{"compound": "Pd7Se4(100)/Ta3N5(110)", "method": "r2SCAN+rVV10", "remark": "this method failed a lab check: work of separation", "work of separation [J/m²]": 1.65}
{"compound": "HoAs(100)/Tb2O2Te(103)", "method": "r2SCAN+rVV10", "shortest distance across [Å]": 2.22, "interface dipole [eV]": 0.31}
{"compound": "I-42d CuAlSe2(110) on F-43m ZnS(110)", "method": "r2SCAN+rVV10 with dielectric-dependent hybrid r2SCAN band edges", "remark": "this method missed its lab check", "conduction offset (film less substrate) [eV]": -0.05}
{"compound": "LaInO3(001)/Ba2NF(10-14)", "method": "r2SCAN+rVV10", "work of separation [J/m²]": 0.84, "shortest distance across [Å]": 2.40, "interface dipole [eV]": 1.47}
{"compound": "interface between a-Ga0.9Zr0.1O1.55 and GaN", "method": "r2SCAN", "remark": "a learned potential made the glass", "insulator density [g/cm³]": 5.057, "insulator's optical permittivity": 3.526}
{"compound": "P4/mmm TiAl(001) on F-43m GaSb(100)", "method": "r2SCAN+rVV10", "remark": "this method failed a lab check: work of separation", "work of separation [J/m²]": 3.15}
{"compound": "ZnTe(110)/CuInTe2(110)", "method": "r2SCAN+rVV10", "work of separation [J/m²]": 0.88, "shortest distance across [Å]": 2.56, "interface dipole [eV]": 0.00}
{"compound": "NbRu(101)/AlP(110) interface", "method": "r2SCAN+rVV10 with HSE06 band edges", "remark": "this method failed a lab check: a barrier's change between two metals on one substrate", "electron barrier [eV]": 0.27, "hole barrier [eV]": 2.00}
{"compound": "interface between a-Ta2O5 and InGaAs2", "method": "r2SCAN", "remark": "a learned potential made the glass; this method failed its lab check", "insulator density [g/cm³]": 6.855, "insulator's optical permittivity": 3.909}
{"compound": "Pd(111) on BaO-ended BaTiO3(001) (cubic perovskite structure)", "method": "r2SCAN+rVV10", "spacing [Å]": 2.86}
{"compound": "AlGaAs2(100) [zincblende (110)] covered by InP(110)", "method": "r2SCAN+rVV10 with dielectric-dependent hybrid r2SCAN band edges", "remark": "not checked against measurements", "valence offset (film less substrate) [eV]": -0.12, "conduction offset (film less substrate) [eV]": -0.44}
{"compound": "Zr(0001)–1L InSe interface", "method": "r2SCAN+rVV10 with HSE06 band edges", "remark": "the sheet didn't stay whole; this method failed a lab check: a barrier's change between two contacts, against spectra", "electron barrier [eV]": 0.934, "hole barrier [eV]": 1.478}
{"compound": "YCuS2(100)/MgF2(110)", "method": "r2SCAN+rVV10", "work of separation [J/m²]": 1.12, "shortest distance across [Å]": 2.31, "interface dipole [eV]": 0.15}
{"compound": "interface between a-Lu0.9Ga0.1O1.5 and GaN", "method": "r2SCAN with hybrid band edges", "remark": "a learned potential made the glass", "hole barrier [eV]": 1.337}
{"compound": "ScZn/6H-SiC(000-1) stack", "method": "r2SCAN with HSE06 band edges", "remark": "this method failed its lab check", "electron barrier [eV]": 0.78, "hole barrier [eV]": 2.13}
{"compound": "Ca/CdS(10-10) stack", "method": "r2SCAN", "interface energy [J/m²]": -5.03}
{"compound": "RbSmO2(0001)/cubic ZrO2(111)", "method": "r2SCAN+rVV10", "work of separation [J/m²]": 0.26, "shortest distance across [Å]": 3.32, "interface dipole [eV]": -1.55}
{"compound": "Mo0.75W0.25Te2/GaS heterobilayer", "method": "HSE06 with r2SCAN's spin-orbit shift", "calculated lower sheet's gap [eV]": 3.297, "calculated upper sheet's gap [eV]": 1.328}
{"compound": "rhombohedral LaAlO3(10-14)/HfS3(001)", "method": "r2SCAN+rVV10", "work of separation [J/m²]": 0.39, "shortest distance across [Å]": 3.07, "interface dipole [eV]": 0.24}
{"compound": "MgMoN2(0001) covered by SiO2(101) [I-42d]", "method": "r2SCAN+rVV10 with HSE06 band edges", "valence offset (film less substrate) [eV]": -4.09, "conduction offset (film less substrate) [eV]": 2.45}
{"compound": "Al(100)/MgO(100) interface", "method": "r2SCAN+rVV10 with HSE06 band edges", "remark": "this method failed a lab check: a barrier's change between two metals on one substrate", "electron barrier [eV]": 3.49, "hole barrier [eV]": 3.21}
{"compound": "interface between a-Ga0.9La0.1O1.5 and GaN", "method": "r2SCAN", "remark": "a learned potential made the glass", "insulator density [g/cm³]": 5.070, "insulator's optical permittivity": 3.441}
{"compound": "PtGeSe(010) covered by tetragonal PbTiO3(210)", "method": "r2SCAN+rVV10 with HSE06 band edges", "valence offset (film less substrate) [eV]": -0.61, "conduction offset (film less substrate) [eV]": 1.35}
{"compound": "Si0.15625Ge0.84375/Si0.59375Ge0.40625 heterostructure, (001) orientation, at the in-plane lattice constant of Ge", "method": "HSE06 with spin–orbit coupling", "electron barrier from the first layer into the second [eV]": -0.461, "hole barrier from the first layer into the second [eV]": 0.231, "calculated first layer's gap [eV]": 0.844, "calculated second layer's gap [eV]": 0.614}
{"compound": "Mo(110)–1L PtTe2 interface", "method": "r2SCAN+rVV10 with HSE06 band edges", "remark": "this method failed a lab check: a barrier's change between two contacts, against spectra", "electron barrier [eV]": 1.013, "hole barrier [eV]": -0.362}
{"compound": "PtS(101)/SiO2(001) [P4_12_12]", "method": "r2SCAN+rVV10", "shortest distance across [Å]": 2.19}
{"compound": "Ag2O(100) covered by BaSnF6(01-12)", "method": "r2SCAN+rVV10 with HSE06 band edges", "valence offset (film less substrate) [eV]": -4.76, "conduction offset (film less substrate) [eV]": 1.96}
{"compound": "Im-3m Ta(110) on F-43m CdTe(110)", "method": "r2SCAN+rVV10 with HSE06 band edges", "remark": "this method failed a lab check: a barrier's change between two metals on one substrate", "electron barrier [eV]": -0.27, "hole barrier [eV]": 1.56}
{"compound": "crystalline Nb3TiC4 on an a-Al2O3 substrate, with 4.5 interfacial O atoms per nm²", "method": "r2SCAN", "remark": "a learned potential made the glass; this method failed its lab check", "effective work function [eV]": 4.249}
{"compound": "Li as an interstitial at the interface of Ge on Si(001)", "system": "0.84×10¹⁴ per cm²", "method": "r2SCAN", "segregation energy (from the interior of Si) [eV]": -0.02, "segregation energy (from the interior of Ge) [eV]": -0.09}
{"compound": "P21/c LaVO4(001) on Pnnm OsSb2(010)", "method": "r2SCAN+rVV10", "work of separation [J/m²]": 0.44, "shortest distance across [Å]": 2.14, "interface dipole [eV]": -0.18}
{"compound": "NiAl(110)/Ba3P4(010)", "method": "r2SCAN+rVV10", "shortest distance across [Å]": 2.24, "interface dipole [eV]": 1.99}